DFT results

## intermetallic Au2Ag2Ga [P4/mbm], -3% [110] uniaxial strain
r2SCAN+rVV10 results
density of states within about 0.2 eV of the Fermi level: 0.301 states/eV per atom

## Cd5MgS2Te4 [P3m1]
TASK results
hole mass (harmonic mean over directions): 0.398 m_e

## strontium lithium zinc antimonide (Sr3Li2Zn2Sb4) [P-3m1]
r2SCAN meta-GGA results
volume: 28 Å³ per atom

## Zn2Sn4S3Se3 [C2/m]
SevenNet-l3i5 (machine-learned potential) results
lowest optical phonon at the zone centre (negative if imaginary): -51.33 cm⁻¹

## La2Ni3MnSi4 [P-4m2]
PET-OMat-S (machine-learned potential) results
elastic constant C44: 84.11 GPa
Poisson's ratio (Hill average): 0.251
longitudinal speed of sound in a polycrystal: 5.288 km/s
transverse speed of sound in a polycrystal: 3.051 km/s
elastic Debye temperature: 396.5 K

## bismuth aluminum bromide (BiAlBr6) [R-3]
HSE06+BSE results
median energy of the optical transitions: 4.957 eV

## intermetallic AgCuZn4 [C2/m]
DFT-LDA results
density of states within about 0.2 eV of the Fermi level: 0.211 states/eV per atom

## La4GePTe2 [Imma], Imma order with 46% unlike pairs
SOGGA results
remark: doubtful: it includes the strain energy of another functional's geometry
energy relative to the P2/m order: 1.648 meV/atom

## matlockite-type gadolinium oxychloride, +3% [001] uniaxial strain
r2SCAN meta-GGA results
largest spin moment on one atom: 6.754 μB
energy relative to the unstrained cell: 1.797 meV/atom
uniaxial stress, positive in tension: 1.174 GPa

## intermetallic BaAu3Cu2 [P6/mmm]
DFT (PBEsol) results
density of states within about 0.2 eV of the Fermi level: 0.473 states/eV per atom

## intermetallic Y6CuAuAl4 [I4/mmm]
r2SCAN meta-GGA results
elastic constant C33: 88.33 GPa
elastic constant C44: 54.83 GPa
Poisson's ratio (Hill average): 0.289
longitudinal speed of sound in a polycrystal: 4.638 km/s
transverse speed of sound in a polycrystal: 2.525 km/s
elastic Debye temperature: 294.4 K

## Ru3Ga2B2 [Cmmm], +1.2% uniaxial strain along [001]
PBEsol+DMFT results
largest lasting moment of a d shell in the paramagnet: 0.141 μB
largest instantaneous moment of a d shell: 1.508 μB
mass enhancement of the quasiparticles: 1.182